Compound; Symmetry; Functional; Result
Ca8In; I4/mmm; r²SCAN; "interband ε_2 at 3 eV 3.2; interband ε_2 at 5 eV 2.2"
Ba2Sn3Sb6; Pnma; r²SCAN+rVV10; "stiffness matrix element C44 29.1 GPa; stiffness matrix element C55 17.0 GPa; stiffness matrix element C66 24.6 GPa"
weberite-type Na2NiInF7; Pnma; r²SCAN+U; "NN Ni–F separation 1.98 Å; NN In–F separation 2.06 Å; NN Na–F separation 2.22 Å"
FeCo6Pt; C2/m; r²SCAN; magnetic moment 1.8 Bohr magnetons per atom
TlScSeS; R3m; r²SCAN+rVV10; "in-plane (ab) electron effective mass 0.54 m_e; electron effective mass along the c axis 0.46 m_e"
Sr3Ca4Sn3N2; Cmmm; r²SCAN; "Drude plasma frequency 1.33 eV; RMS Fermi velocity 3.63 ×10⁵ m/s; bulk resistivity × electron mean free path 117 ×10⁻¹⁶ Ω m²; ħω_p,min 0.78 eV; largest principal plasma frequency 1.68 eV; ρλ product along the best axis 75.8 ×10⁻¹⁶ Ω m²"
Li4SeS; I41/amd; r²SCAN; "in-plane (ab) electron effective mass 0.38 m_e; electron effective mass along the c axis 0.41 m_e"
K3Co2H9; P63/mmc; r²SCAN shifted to the HSE06 gap; "n(E ⊥ c) at 589 nm 1.67; refractive index n in the crystallographic c direction at λ = 589 nm 1.79"
MgInBi; Pnma; r²SCAN+rVV10; "interband ε_2 at 3 eV 22; interband ε_2 at 5 eV 3.9"
Zr2VPt9; P4/mmm; r²SCAN; mean atomic volume 16 A^3/atom
Fr2ScF5; P4/mmm; r²SCAN; "in-plane (ab) hole effective mass 7.7 m_e; effective mass of holes in the c direction 5.4 m_e"
InSnSb; Cm; r²SCAN+rVV10; "real part of the dielectric function at 633 nm -25; imaginary part of the relative permittivity at 633 nm 33"